First-principles data

* URu₂Si₂ (#139): revPBE+D3 (remark: the same as without the splitting, since it is a metal in revPBE+D3) maximum Gamma-point phonon wavenumber with the LO-TO correction 490 cm^-1
* cesium hexafluorohafnate (Cs₂HfF₆) (#164): r2SCAN+rVV10 maximum Gamma-point phonon wavenumber with the LO-TO correction 586 cm^-1
* pyrope (Mg₃Al₂Si₃O₁₂): DFT-PBE maximum Gamma-point phonon wavenumber with the LO-TO correction 1018 cm^-1
* rutile stannic oxide: DFT-r2SCAN maximum Gamma-point phonon wavenumber with the LO-TO correction 764 cm^-1
* wurtzite beryllia (#186): DFT-PBE maximum Gamma-point phonon wavenumber with the LO-TO correction 1066 cm^-1 [observed: zone-centre LO phonon = 1097 cm⁻¹ (wurtzite (bromellite), E1)]
* rock-salt europium(II) telluride: BLYP (remark: the same as without the splitting, since it is a metal in BLYP) maximum Gamma-point phonon wavenumber with the LO-TO correction 92.2 cm^-1 [observed: EuTe (phase not stated): zone-centre LO phonon = 145 cm⁻¹ (1.8 K, resonant Raman scattering)]
* Sr-122 (SrFe₂As₂) (#139): r2SCAN+rVV10 (remark: the same as without the splitting, since it is a metal in r²SCAN+rVV10) maximum Gamma-point phonon wavenumber with the LO-TO correction 262 cm^-1
* ytterbium orthophosphate (YbPO₄) (#141): RPBE (remark: the same as without the splitting, since it is a metal in RPBE) maximum Gamma-point phonon wavenumber with the LO-TO correction 979 cm^-1
* anatase TiO2 (I41/amd): PBE0 maximum Gamma-point phonon wavenumber with the LO-TO correction 888 cm^-1
* vanadium aluminum carbide MAX phase: revPBE (remark: the same as without the splitting, since it is a metal in revPBE) maximum Gamma-point phonon wavenumber with the LO-TO correction 686 cm^-1
* CdCl2 (R-3m): BLYP (remark: it relaxed far from the starting structure) maximum Gamma-point phonon wavenumber with the LO-TO correction 211 cm^-1
* B1 rubidium iodide: r2SCAN+rVV10 maximum Gamma-point phonon wavenumber with the LO-TO correction 107 cm^-1, zone-centre longitudinal optic mode frequency 107 cm^-1 [observed: zone-centre LO phonon = 101 cm⁻¹]
* monoclinic CuO (C2/c): r2SCAN+D4 (remark: with HSE06's ε∞) maximum Gamma-point phonon wavenumber with the LO-TO correction 652 cm^-1
* chalcopyrite copper gallium disulfide: revPBE maximum Gamma-point phonon wavenumber with the LO-TO correction 357 cm^-1
* anosovite-type tantalum(V) nitride: PBE+D3 maximum Gamma-point phonon wavenumber with the LO-TO correction 937 cm^-1
* wurtzite gallium(III) nitride (#186): PBE+D3 maximum Gamma-point phonon wavenumber with the LO-TO correction 714 cm^-1 [observed: zone-centre LO phonon = 735 cm⁻¹ (wurtzite, 298 K)]
* lithium nickel phosphate (LiNiPO₄) (#62): DFT-HSE06 maximum Gamma-point phonon wavenumber with the LO-TO correction 1194 cm^-1
* β-triniobium octabromide: r2SCAN+rVV10, harmonic (remark: with Born charges and ε∞ in PBEsol+U) maximum Gamma-point phonon wavenumber with the LO-TO correction 308 cm^-1
* PbF2 (Fm-3m): DFT-HSE06 maximum Gamma-point phonon wavenumber with the LO-TO correction 324 cm^-1, zone-centre longitudinal optic mode frequency 324 cm^-1 [observed: zone-centre LO phonon = 338 cm⁻¹ (fluorite, 298 K)]
* rock-salt SrS (Fm-3m): BLYP maximum Gamma-point phonon wavenumber with the LO-TO correction 270 cm^-1, zone-centre longitudinal optic mode frequency 270 cm^-1 [observed: zone-centre LO phonon = 282 cm⁻¹]
* 1T-ZrSe2 (P-3m1): BLYP (remark: it relaxed far from the starting structure) maximum Gamma-point phonon wavenumber with the LO-TO correction 235 cm^-1
* rock-salt ytterbium monosulfide: r2SCAN0 maximum Gamma-point phonon wavenumber with the LO-TO correction 277 cm^-1, zone-centre longitudinal optic mode frequency 277 cm^-1 [observed: zone-centre LO phonon = 272 cm⁻¹ (IR)]
* tetrapotassium hexaniobate (K₄Nb₆O₁₇) (#33): RPBE maximum Gamma-point phonon wavenumber with the LO-TO correction 882 cm^-1
* pyrochlore La2Hf2O7 (Fd-3m): r2SCANh maximum Gamma-point phonon wavenumber with the LO-TO correction 765 cm^-1
* monoclinic gallium sesquisulfide: DFT (LDA) maximum Gamma-point phonon wavenumber with the LO-TO correction 424 cm^-1 [observed: Ga2S3 (γ, F-43m): zone-centre LO phonon = 10.8 THz (298 K, infrared reflectivity)]
* zinc-blende InP (F-43m): PBE0 maximum Gamma-point phonon wavenumber with the LO-TO correction 347 cm^-1, zone-centre longitudinal optic mode frequency 347 cm^-1 [observed: zone-centre LO phonon = 351 cm⁻¹ (300 K, Raman)]
* gray tin (tin): DFT-PBE (remark: the same as without the splitting, since it has no polar mode) maximum Gamma-point phonon wavenumber with the LO-TO correction 172 cm^-1 [observed: zone-centre LO phonon = 6 THz (α (diamond type))]
* Ti2InC (P63/mmc): vdW-DF-cx (remark: the same as without the splitting, since it is a metal in vdW-DF-cx) maximum Gamma-point phonon wavenumber with the LO-TO correction 646 cm^-1
* schafarzikite (FeSb₂O₄): HSEsol maximum Gamma-point phonon wavenumber with the LO-TO correction 762 cm^-1
* zinc-blende cuprous chloride: revPBE maximum Gamma-point phonon wavenumber with the LO-TO correction 161 cm^-1, zone-centre longitudinal optic mode frequency 161 cm^-1 [observed: zone-centre LO phonon = 220 cm⁻¹]
* cubic perovskite STO: r2SCAN+D3 maximum Gamma-point phonon wavenumber with the LO-TO correction 785 cm^-1
* KV₄O₁₀ (#63): vdW-DF-cx (remark: the same as without the splitting, since it is a metal in vdW-DF-cx) maximum Gamma-point phonon wavenumber with the LO-TO correction 1051 cm^-1